DFT results

Compound  Method  Remark  Reaction energy at infinite separation of the adsorbed species [eV]
conversion of adsorbed CH2C(C)CH and adsorbed oxygen into adsorbed CH2C(C)C and adsorbed OH on Ru(0001)  RPBE//rev-vdW-DF2  not checked against measurements  1.00